First-principles data

indium monophosphide [F-43m], slip by 1/2[1-10] on the (110) plane | r2SCAN meta-GGA | magnitude of the slip vector 4.177 angstrom
AlIr [Pm-3m], suspended (110)-oriented film, 1.06 nm in thickness,, 5 atomic planes, ordered array of 7.9 Cl adatoms per nm² on the upper surface, at 300 K, current flow in the [1-10] direction | PBEsol on rescaled r2SCAN geometries (remark: not checked against measurements; the adsorbed atoms are so close that they probably repel and overlap) | ballistic Landauer conductance per width 4.77 G₀/nm | ballistic conductance per unit area 0.350 ×10¹⁵ S/m² | Sharvin conductance per unit area relative to the bulk value 1.09 | electrical conductivity normalized to the bulk value for the same constant relaxation time 0.664 | ballistic conductance normalized to the clean-film value in the same crystallographic direction 0.639
amorphous In-Ga-Zn oxide (In:Ga:Zn = 2:1:1), In atom (bonded to 6 O; 3.91 Å from the defect) at an O vacancy (charge 0; the missing O was bonded to 1 In, 1 Ga and 1 Zn; nearest metals Ga at 1.5 Å, In at 1.9 Å, Zn at 2.5 Å, Ga at 3.4 Å and Zn at 3.5 Å) | HSE06 on r2SCAN geometries (remark: such values missed their lab check, which had only other elements; a learned potential made the glass) | ¹¹⁵In quadrupolar coupling constant C_Q 241 MHz
wurtzite GaN with Mg on 25% of the cation sites and Ge on 25% of the cation sites, stress-free, one quasi-random Ga24Mg12Ge12N48 cell | DFT-LDA (remark: not checked against measurements) | longitudinal wave velocity along the c axis at constant electric displacement 7.98 km/s
N occupying the oxygen site in a-InGaZnO₄ cooled from the melt at 270 K/ps, EF = EC, relative to ½N₂ and ½O₂, O site with neighbors Ga (1.87 Å), Ga (1.92 Å), In (2.18 Å) and Zn (2.22 Å) in the pristine host | HISS (remark: a learned potential made the glass; not checked against measurements, and a related check on crystals missed; a single hole may be bound too weakly; one site in one model; may include the glass's own relaxation) | defect formation energy E^f[X^q] for q = 0 4.99 eV
RhSb [Pnma], after r2SCAN structural relaxation, unit cell with b < a < c | HSE06 hybrid DFT | ρ₀λ product along a (constant mean free path approximation) 21.4 ×10⁻¹⁶ Ω m² | ρλ along the b axis at constant λ 18.7 ×10⁻¹⁶ Ω m² | resistivity–mean free path product for transport along c, constant-λ approximation 21.8 ×10⁻¹⁶ Ω m² | resistivity scaling figure of merit ρλ (constant-λ approximation, from orientation-averaged σ) 20.5 ×10⁻¹⁶ Ω m²
gaseous SnCl3(OEt), name: trichloro(ethoxo)tin | binary-encounter-Bethe (BEB) theory on Hartree-Fock orbitals with an ωB97M-V threshold (remark: not checked against measurements) | total ionisation cross section σ_ion for 100 eV electrons 18.1 Å² | total ionisation cross section σ_ion for 200 eV electrons 14.3 Å² | total ionisation cross section σ_ion for 500 eV electrons 8.32 Å² | total ionisation cross section σ_ion for 1000 eV electrons 5.03 Å²
monoclinic hafnium(IV) oxide, P substitutional on Hf (PHf) | DD-RSH-CAM (remark: this method missed its lab check) | highest stable charge state 1 e | minimum stable charge q_min -1 e
aqueous ligand substitution [MoCl₃(OH)(H₂O)₂] + H⁺ + Cl⁻ → [MoCl₄(H₂O)₂] + H₂O | ωB97M-V/SMD//B3LYP-D4 with no outer waters and a literature proton hydration energy (remark: not checked against measurements, and ωB97M-V/SMD's mean absolute error on binding constants is 8.1 log units) | log10 equilibrium constant (25 °C) -0.9 | ΔrG° at 25 °C 5.1 kJ/mol
GeF(OH)₄⁻ (aq), trigonal-bipyramidal geometry, singlet state | B3LYP-D4/C-PCM with no outer waters | Ge–F bond distance 1.864 angstrom | min. bond length (Ge-OH) 1.814 angstrom | largest Ge–O(hydroxido) bond distance 1.887 angstrom
amorphous SiO2 with 4.1 OH per nm², tricarbonyl(1,3-cyclohexadiene)ruthenium adsorbed on a full inhibitor layer of acetic acid (bound by AcOH + OH* → C2H3O2* + H2O; 3.4 per nm²), less one molecule per cell,, 1.45 nm² cell | HSE06-D3(BJ)//r2SCAN+rVV10 (remark: not checked against measurements; one patch of a glass that a learned potential made; the slab has a lower form) | molecular adsorption energy (negative if bound) -0.70 eV
Pca21-phase Hf₀.₅Zr₀.₅O₂ doped with 12.5% La and 6.25% Ti (cation-site basis) and containing 3.12% compensating O vacancies (O-site basis), fully relaxed, single Hf₁₃Zr₁₃La₄Ti₂O₆₂ SQS | r2SCAN meta-GGA (remark: not checked against measurements) | a-axis lattice parameter 5.295 angstrom | unit-cell edge b 5.140 angstrom | unit-cell dimension along the c axis 5.161 angstrom
acetylacetone (enol) adsorbed on hydroxylated bixbyite In2O3(111), with 3.4 bridging OH per nm², coverage 0.56 per nm², intact | ωB97M-V//r2SCAN+rVV10 (remark: not checked against measurements; at best metastable, as a reacted form is lower in r2SCAN+rVV10; a bond of the surface opens) | Ead (negative values indicate attraction to the surface) -1.45 eV
a Si dangling bond (backed by three Si) near the interface of HfO2 on Si(001), 0.6 Å into the Si from interface 1, the upper (001) face of Si against HfO2 | TASK (remark: one site in one model; one charge is only metastable; a nearby site is lower; a lower state of another sort isn't counted; the same calculation in HSE06 failed its lab check) | Et − Ev (+1/0), Si -0.21 eV
bare Cu(111) surface, reaction HfCp(NMe2)3 → Hf(C5H5)(NMe2)2* + NMe2* (HfCp(NMe2)3 = (cyclopentadienyl)tris(dimethylamido)hafnium) at a full inhibitor layer of 3-hexyne (bound by hexyne → C6H9* + ½ H2; 2.7 per nm²), less one molecule per cell,, in-plane cell area 1.48 nm² | rev-vdW-DF2//r2SCAN+rVV10 (remark: not checked against measurements; the inhibitors move aside, over an unknown barrier) | ΔEr for forming the adsorbed products from the non-interacting reactants 1.04 eV
BN [F-43m], interstitial Ni, charge +2, 2 unpaired electrons, no free-carrier scattering, 1e20 defects/cm³ | HSE06 (partly with r2SCAN force constants) + T-matrix and Boltzmann transport (remark: the same calculation in r2SCAN missed its lab check on dopants that give free carriers; the defect's scattering is probably a little low; leaves out scattering by the defect's spin or reorientation) | lattice thermal conductivity at room temperature with defect scattering from force-constant changes only (defect mass neglected) 332 W m-1 K-1
diamond-cubic germanium, Sb substitutional (SbGe) | HSE06 hybrid DFT (remark: this method missed its lab check) | highest stable charge state 1 e | minimum stable charge q_min 0.00 e
amorphous Al2O3 with 7.2 OH per nm², reaction O-H* + Mo(NMe2)4 → O-Mo(NMe2)3* + HNMe2 (Mo(NMe2)4 = tetrakis(dimethylamido)molybdenum) at a full inhibitor layer of (dimethylamino)trimethylsilane (bound by SiMe3(NMe2) + H* → SiC3H9* + C2H7N; 2.7 per nm²), 1.11 nm² cell | r2SCAN+rVV10 (remark: one patch of a glass that a learned potential made; the slab has a lower form) | Bader charge of the reacting O atom at the transition state -1.48 e | Bader charge of the reacting H atom at the transition state 0.58 e | Bader charge of the reacting Mo atom at the transition state 1.98 e | Bader charge of the reacting N atom at the transition state -1.20 e
bare W(110), reaction MoO2Cl2 → MoCl* + O* + O* + Cl* (in which further bonds part too), 1.13 nm² cell | RPBE//r2SCAN+rVV10 (remark: r2SCAN+rVV10 missed its lab check on barriers; a higher saddle may lie on the way; a lower path may exist; other bonds change too) | apparent activation energy relative to the separated reactants -2.38 eV | largest step barrier relative to a minimum on the path 0.18 eV
intermediate minimum on the potential energy surface for the gas-phase ligand exchange Ni(CH₂CHCH₂)₂ + SiH₂Cl₂ → Ni(CH₂CHCH₂)Cl + SiH₂ClCH₂CHCH₂, singlet, whose only reacting bonds are the old Ni-C and the new Ni-Cl and the new Si-C, off the path | ωB97X-D3(BJ) | r(Si–C) for the bond made in the reaction 2.35 angstrom | Mayer bond order for the silicon–carbon bond established in the course of the reaction 0.43
trinickel silicide [Pm-3m], Ni self-interstitial (Niᵢ), two Ni atoms sharing one Ni site, pair axis roughly ∥ ⟨100⟩ | PBEsol + dilute-defect thermodynamics (remark: not checked against measurements; uses lower magnetic states in which it wasn't relaxed) | apparent defect formation energy at 300 °C, stoichiometric composition 3.58 eV | effective defect formation energy E_f,eff from the local Arrhenius slope of concentration at 300 °C, off-stoichiometric with 0.2 at.% excess Ni 3.28 eV | effective defect formation energy E_f,eff from the local Arrhenius slope of concentration at 300 °C, off-stoichiometric with 0.2 at.% excess Si 3.88 eV
thermal (plasma-free) ALD of Mo on Mo(321), MoOCl₄ + NH₃ chemistry, doses: 10 Pa for 2 s then 100 Pa for 10 s, with 5 s purges | a mean-field microkinetic model on rev-vdW-DF2 (worse than guessing on published processes) (remark: this model missed its lab check; every site acts as a step edge in the model; saturation is unsure, as dense layers rebuild the surface; no growth of Mo, with solid MoCl2 favoured; that may be false, as this functional puts deposition too far uphill; not yet steady) | net Mo deposition per ALD cycle at 100 °C 0.00 atoms/nm²
gaseous SnBr⁻, triplet, anion of: tin monobromide | ωB97X-D3(BJ) | Sn–Br distance 2.659 angstrom
gaseous AlMe2(GeH3)⁺, doublet, cation of: (germyl)dimethylaluminium | ωB97X-D3(BJ) | Al Hirshfeld charge 0.69 e | Hirshfeld partial charge on each Me ligand -0.04 e | Hirshfeld charge on the germyl ligand 0.38 e | Hirshfeld spin population on the Al atom 0.23 | Hirshfeld spin population per CH3 ligand 0.08 | Hirshfeld spin population on the germyl ligand 0.62